Calculated properties

rev-vdW-DF2 run on amorphous SiO2 with 4.1 OH per nm², band of the umbrella of CH3 bonded to N (mixed with the antisymmetric deformation of CH3 bonded to N; 4 modes per cell) at the reacting site before the step O-H* + O-Hf(NEtMe)3* → (O)2Hf(NEtMe)2* + HNEtMe (earlier: Hf(NEtMe)4 binds at O-H and loses NEtMe as HNEtMe), 1.5 nm² cell (remark: such values missed their lab check in r2SCAN+rVV10; one small patch, and a learned potential made the glass) finished: intensity-weighted band center in the harmonic approximation = 1406 cm⁻¹
PBEsol run on Si(001)-2x1 with a chemisorbed H layer, band of the Si-B stretch of BH2 bonded to two Si (mixed with the motion of the slab's own bonds; the lower in wavenumber of 2 such; one mode per cell) at the reacting site after the step BH3(g) + H* → BH2* + H2(g) (at a surface Si atom), cell covering 2.4 square nanometres (remark: the product may have lower forms) finished: harmonic wavenumber = 487 cm⁻¹
HSE06 at r2SCAN's lattice run on monoclinic hafnia, (Sr_Hf + Hᵢ) complex, charge -1, C1 symmetry, local vibrational mode: the highest of 2, mainly a stretch of O-H finished: harmonic wavenumber = 3673 cm⁻¹
rev-vdW-DF2 run on β-Si₃N₄(0001) (NH₂: 6.0 nm⁻², NH: 6.0 nm⁻²), band of the N-Si stretch of SiH3 bonded to N (mixed with the Si-N stretch of NH bonded to two Si; one mode per cell) at the reacting site after the step N-H* + SiH3(NiPr2) → N-SiH3* + HNiPr2, cell covering 1.5 square nanometres (remark: such values missed their lab check in r2SCAN+rVV10; the product may have lower forms) finished: harmonic wavenumber = 933 cm⁻¹
RPBE at r2SCAN's lattice run on wurtzite GaN (P63mc), interstitial H next to interstitial N, charge 0, C1 symmetry, local vibrational mode: the highest of 8, mainly a stretch of N-H finished: harmonic wavenumber = 3187 cm⁻¹
ωB97X-D3(BJ) run on gaseous RuO2Br, name: bromodioxoruthenium finished: harmonic wavenumber of normal mode 1 of 6 in order of increasing frequency = 132 cm⁻¹, harmonic wavenumber of normal mode 2 of 6 in order of increasing frequency = 147 cm⁻¹, harmonic wavenumber of normal mode 3 of 6 in order of increasing frequency = 265 cm⁻¹, harmonic wavenumber of normal mode 4 of 6 in order of increasing frequency = 370 cm⁻¹, harmonic wavenumber of normal mode 5 of 6 in order of increasing frequency = 1006 cm⁻¹, harmonic wavenumber of normal mode 6 of 6 in order of increasing frequency = 1088 cm⁻¹
RPBE at r2SCAN's lattice run on α-Al2O3 (R-3c), C on O's site next to Mg on Al's site, charge +1, C1 symmetry, local vibrational mode: the only one (remark: its lab check passed, but had no case like this; may lie within the host's longitudinal optical band) finished: harmonic wavenumber = 898 cm⁻¹
rev-vdW-DF2 run on fully passivated Ge(100)-2×1 with one OH on each dimer atom along one side of the row and one H on each along the other, band of the antisymmetric C-H stretch of CH3 bonded to N (the highest in wavenumber of 3 such; one mode per cell) at the reacting site after the step O-H* + Hf(NEtMe)4 → O-Hf(NEtMe)3* + HNEtMe, cell covering 1.3 square nanometres (remark: the product may have lower forms) finished: harmonic wavenumber = 3016 cm⁻¹
r2SCAN run on 4H-SiC (P63mc), O on C's site next to interstitial O, 4H polytype, charge 0, C1 but nearly Cs symmetry, local vibrational mode: the 3rd highest of 3, mostly of atoms other than the defect's O and O, in a phonon gap (remark: its lab check passed, but had no case like this) finished: harmonic wavenumber = 649 cm⁻¹, harmonic vibrational wavenumber after ¹⁶O → ¹⁸O substitution of both defect O atoms = 648 cm⁻¹